DFT results

W2HfSnS8 (#12) | GGA-PBEsol | mean Sn–neighbor distance (6 nearest neighbors) 2.637 angstrom | mean Hf–neighbor distance (6 nearest neighbors) 2.514 angstrom
(11-20)-oriented FeCoNi surface (#156), slab thickness = 3.7 Å | GGA-PBEsol | work function φ 4.47 eV
mitrofanovite Pt3Te4 (R-3m), Cl substituting for Te (site 2 of 2), 1 in 16 | MACE-MPA-0 (machine-learned potential) (remark: doubtful: it includes the strain energy of another functional's geometry) | substitution energy 0.33 eV
(11-20)-oriented ordered Sn1.5Ge0.5C surface (#156), slab thickness = 3.8 Å | GGA-PBEsol | calculated smallest valence-to-conduction band gap at the same k-point 0.683 eV
ordered W0.5Mo0.5Ge0.5Si1.5 (#8) | PET-MAD-S 1.6 (machine-learned potential) | Hill shear modulus 163.8 GPa | polycrystalline Young's modulus (Hill) 380.4 GPa | ν_VRH 0.161
(1 1 0)-oriented CsTlClI surface (#99), slab thickness = 3.4 Å | HSE06@PBE | electron affinity (EA) 1.81 eV
zinc-blende GaN (F-43m), (110) surface, 9.6 Å film | PBE0@PBE | ionisation energy 7.03 eV; vs observed: GaN (P63mc): ionisation energy = 7.5 eV (p-type; sum of electron affinity and band gap)
Ga4AlPAs4 (I-4m2), (100) surface, 4.0 Å film | PBE+D3 | ionisation energy 5.18 eV
KNa2AsO4 (#121), substitutional Si impurity at the As site, substituted fraction x = 1/4 | GGA-PBE | cell spin magnetic moment 1 μB | maximum site-projected spin moment 0.200 μB
TiMo3Te8 (#6), 2D form, 1 monolayer | r2SCAN+rVV10 (remark: doubtful) | work function φ 5.05 eV
R8 Ge | GGA-PBE | density of states within about 0.4 eV of the Fermi energy 0.174 states/eV per atom
(10-10)-oriented wurtzite MgO surface (#186), slab thickness = 8.6 Å | GGA-PBEsol | calculated energy band gap 2.86 eV; vs observed: bulk MgO (magnesia, Fm-3m): band gap = 7.8 eV
(1 0 0)-oriented ordered Hf0.5Ti0.5O2 surface (#4), slab thickness = 4.9 Å | GGA-PBE | electron affinity (EA) 4.65 eV
ordered W0.75Mo0.25S1.5Se0.5 (#8) | MACE-MPA-0+D3(BJ) (machine-learned potential) | Hill shear modulus 43.85 GPa | polycrystalline Young's modulus (Hill) 107.6 GPa | ν_VRH 0.227
ordered SbSBr0.5I0.5 (#31) | PET-OMat-S+D3(BJ) (machine-learned potential) | bulk modulus B 22 GPa
(1 1 0)-oriented CoPt2Ni surface (#47), slab thickness = 8.6 Å | LDA (VWN) (remark: doubtful: it includes the strain energy of another functional's geometry) | surface energy 2.24 J/m2
(1 0 0)-oriented ordered In0.2Ga0.4Al0.4P surface (#44), slab thickness = 3.9 Å | DFT-LDA | ionisation energy 5.62 eV
(11-20)-oriented ordered Mg0.5Zn0.5Te surface (#156), slab thickness = 8.9 Å | GGA-PBE | calculated smallest valence-to-conduction band gap at the same k-point 2.168 eV
kawazulite (Bi2Te2Se) | r2SCAN+D3(BJ) | electron band mass 0.11 m₀
WSiC2 (#156), neutral Si-on-W antisite defect (site 2 of 3), 48 atoms/cell | r2SCAN+D3(BJ) | density of states within about 0.4 eV of the Fermi energy 0.320 states/eV per atom
ordered Hf0.75Zr0.25Se1.25Te0.75 (#6), substitutional P impurity at the Se site (site 2 of 5), substituted fraction x = 1/10 | SevenNet-0+D3(BJ) (machine-learned potential) | substitution energy 1.36 eV
osbornite (TiN), (0 0 1) facet, slab thickness = 6.3 Å | DFT-LDA | density of states within about 0.2 eV of the Fermi energy 0.387 states/eV per atom
ordered ScAl0.5Ga1.5 (#166) | DFT-LDA | density of states within about 0.4 eV of the Fermi energy 0.493 states/eV per atom
HfZr2N3 (#12) | optB88-vdW | density of states within about 0.4 eV of the Fermi energy 0.318 states/eV per atom
CsRb3PbCl6 (#167) | PET-MAD-S 1.6+D3(BJ) (machine-learned potential) | formation energy -2.09 eV per atom
AuGa (Pnma), (010) surface, 7.5 Å film | GGA-PBE (remark: doubtful) | density of states within about 0.2 eV of the Fermi energy 0.405 states/eV per atom
4H-SiC (P63mc), (10-10) surface, 10.7 Å film, hydrogen-capped | HSE06@PBE | calculated energy band gap 3.57 eV; vs observed: bulk SiC (4H, P63mc): band gap = 3.2 eV (300 K)
RbMoRuAs2 (I-4m2), (100) surface, 5.8 Å film | GGA-PBE | density of states within about 0.2 eV of the Fermi energy 1.098 states/eV per atom
WMo3N4 (Cm), V substituting for W (site 1 of 2), 1 in 4 | GGA-PBEsol | density of states within about 0.4 eV of the Fermi energy 0.428 states/eV per atom
MgRuN2 (#160), neutral H interstitial, 28 atoms/cell | GGA-PBE | density of states within about 0.4 eV of the Fermi energy 0.502 states/eV per atom
Na2ThF6 (#189) | r2SCAN+D4 (remark: doubtful: it includes the strain energy of another functional's geometry) | formation energy -3.86 eV per atom
ordered SrHf0.5Ti0.5O3 (#225) | WC (remark: doubtful: it includes the strain energy of another functional's geometry) | SrTiO3–SrHfO3 mixing energy (Pm-3m endmembers as reference) 3.935 meV/atom